{"formula": "Y₃Co₂Pd", "sg": "P4/mmm", "xc": "r²SCAN", "Vzz(Co) [×10²¹ V/m²]": 0.71, "Co quadrupolar asymmetry parameter ηQ": 0.00, "magnitude of e²qQ/h at the Co site [MHz]": 7.23, "highest-frequency Co NQR line [MHz]": 1.55, "Vzz(Pd) [×10²¹ V/m²]": -4.40, "Pd quadrupolar asymmetry parameter ηQ": 0.00}
{"formula": "YSc₂Au₄In", "sg": "R3̄m", "xc": "r²SCAN", "average Y Bader charge [e]": 1.80, "average Sc Bader charge [e]": 1.64, "average Au Bader charge [e]": -1.37, "average In Bader charge [e]": 0.42}
{"formula": "VNi₄Pt₄", "sg": "P1", "xc": "r²SCAN", "V atomic magnetic moment μ(V) [μ_B]": -0.86}
{"formula": "CuZn₅", "sg": "Cm", "xc": "r²SCAN", "ratio of absorption cross-section to particle volume for a small sphere suspended in water at wavelengths of 400 to 700 nm [μm²/μm³]": 6.8, "ratio of absorption cross-section to particle volume for a small sphere suspended in water at wavelengths of 700 to 1350 nm [μm²/μm³]": 4.8}
{"formula": "EuAg₄In₈", "sg": "I4/mmm", "xc": "r²SCAN", "volume per atom [A^3/atom]": 22.7}
{"formula": "Ba₂Ag₂Ga₃", "sg": "C2/m", "xc": "r²SCAN", "unscreened intraband plasma energy [eV]": 3.42, "minimum unscreened plasma energy over polarizations [eV]": 3.11, "first (lowest) plasmon energy [eV]": 9.93, "−ε′/ε″ (633 nm)": 0.24, "solar energy absorption of an opaque layer [%]": 41, "fraction of daylight transmitted by a 10-nm-thick film [%]": 27}
{"formula": "BaPd₃Al₅", "sg": "Cmcm", "xc": "r²SCAN", "worst-axis ρ0λ [×10⁻¹⁶ Ω m²]": 37.9}
{"formula": "RbInSnCl₆", "sg": "P312", "xc": "r²SCAN+rVV10", "Rb 4p electron count per atom (filled states)": 6.0, "occupied Rb 4p band center relative to the valence band maximum [eV]": -9.52, "In 5s electron count per atom (filled states)": 0.8, "occupied In 5s band center relative to the valence band maximum [eV]": -7.05, "In 5p electron count per atom (filled states)": 1.4, "Sn 5s electron count per atom (filled states)": 2.0}